Formula  Case  Functional  q_Hirshfeld(Mo) [e]  Minimum Hirshfeld charge on a single Cl atom [e]  Most positive stockholder (Hirshfeld) charge of any Cl atom [e]  Hirshfeld atomic spin population of molybdenum  min. Hirshfeld spin on one Cl atom  Maximum Hirshfeld Nα − Nβ on one Cl atom
gaseous MoCl3(NCMe)⁻  triplet, rearranged, anion of: (acetonitrile)trichloromolybdenum  ωB97X-D3(BJ)  0.50  -0.40  -0.33  1.62  0.09  0.12